Calculated properties

crystal, space group, case, method, remark, result
SiBr4/anatase TiO2(101) adsorption system with a bare substrate, -, "coverage 0.86 per nm², reacted: split into SiBr3 (on O and Ti) and Br (on Ti), 1 Br-Si bond opened", rev-vdW-DF2//r2SCAN+rVV10, not checked against measurements; other products may be lower, "reactive chemisorption energy, gas-phase reference (negative = exothermic) -1.31 eV"
"Si(100)-(2×1) slab fully Cl-capped at the dimers, one Cl per dimer atom", -, "etch step (*Si)2SiCl2 + Cl(g) → (*Si)SiCl3 + *Si• (Cl• breaking the Si-Si back bond; once the site has reacted with 1 Cl2), 1.18 nm² cell", RPBE//r2SCAN+rVV10, not checked against measurements; includes the strain of a crowded layer; the path was followed in a higher electronic state; without the halogen atom's spin-orbit coupling, energy change from the separated reactants to the product -1.90 eV
"W/W(1 ML)/Ta(110) with the overlayer pseudomorphic, single adatom", -, -, DFT-PBEsol, the same calculation in r2SCAN+rVV10 missed its lab check on metal adatoms; the added element's arrangement is assumed, E_b of the adatom relative to the free atom (negative = bound) -7.700 eV
amorphous In-Ga-Zn oxide (In:Ga:Zn = 1:3:2), -, "Ga atom (neighbours O at 1.80, 1.80 and 1.81 Å; nearest metal Zn at 2.99 Å; 1.82 Å from the defect) at an O vacancy (charge +1; the missing O was bonded to 2 In, 1 Ga and 1 Zn; nearest metals In at 1.7 Å, Ga at 1.8 Å, Zn at 2.6 Å, In at 2.6 Å and Ga at 3.7 Å)", HSE06 on r2SCAN geometries, a learned potential made the glass; this form is never the stable one in HSE06, s-orbital spin population in the atom's PAW sphere 0.012 electrons; p-orbital spin population in the atom's PAW sphere 0.039 electrons; d spin density integrated over the atom's PAW sphere 0.016 electrons
gas-phase reaction SbCl2(NMe2) → SbCl2 + NMe2, -, -, ωB97M-V//PBE0-D3(BJ), not checked against measurements, "reaction enthalpy for bond cleavage at 298 K 231.5 kJ/mol; reaction Gibbs energy, Δ_rG, at T = 298 K and p = 1 bar 178 kJ/mol; reaction Gibbs energy, Δ_rG, at T = 500 K and p = 1 bar 141 kJ/mol; reaction Gibbs energy, Δ_rG, at T = 700 K and p = 1 bar 105 kJ/mol"
α-cristobalite SiO2(101) with 4.9 single silanols per nm², -, "etch step (*O)3Si(OH) + HF(g) → (*O)3SiF + H2O(g) (HF replacing OH, with a neighbouring group of the surface as the proton's relay), 1.63 nm² cell", r2SCAN+rVV10, -, Bader charge on the reacting Si atom in the transition state 3.36 e; Bader charge on the reacting F atom in the transition state -0.86 e
gas-phase abstraction Ru(Me-amd)2(CO)2 + H → Ru(CH3NC(CH3)NCH2)(Me-amd)(CO)2 + H2, -, "Me-amd: N,N'-dimethylacetamidinate", transition-state theory with Eckart tunneling on r2SCAN-D4//ωB97X-D3(BJ), not checked against measurements, log10 of the high-pressure-limit rate constant (cm³ molecule⁻¹ s⁻¹) at 100 °C -8.8; log10 of the high-pressure-limit rate constant (cm³ molecule⁻¹ s⁻¹) at 200 °C -9.0; log10 of the high-pressure-limit rate constant (cm³ molecule⁻¹ s⁻¹) at 300 °C -9.3; log10 of the high-pressure-limit rate constant (cm³ molecule⁻¹ s⁻¹) at 400 °C -9.4
ZnInGaO4, "R3m, No. 160", "point defect Li_{Zn}, ordered model, charge -1, no free-carrier scattering, 1e20 defects/cm³, averaged over directions", PBEsol (partly with r2SCAN force constants) + T-matrix and Boltzmann transport, "the same calculation in r2SCAN missed its lab check on dopants that give free carriers; the real, disordered material conducts heat much less well", phonon thermal conductivity at 300 K with the defect's mass mismatch but unchanged force constants 21.8 W m⁻¹ K⁻¹